[r²SCAN ΔSCF] amorphous InGaZnO4 (cooled at 270 K/ps), Ga atom (with a share of the trapped electrons; neighbours O at 1.83, 1.84 and 1.91 Å; nearest metal Ga at 2.45 Å; 1.44 Å from the defect) at an O vacancy (charge 0; the missing O was bonded to 1 In and 2 Ga; nearest metals Ga at 1.4 Å, Ga at 1.5 Å, In at 2.3 Å, In at 3.3 Å and In at 3.7 Å) (remark: not checked against measurements; a learned potential made the glass; includes a lasting rearrangement of the glass): ΔEB(Ga 2p) with respect to the pristine-film Ga average = -0.33 eV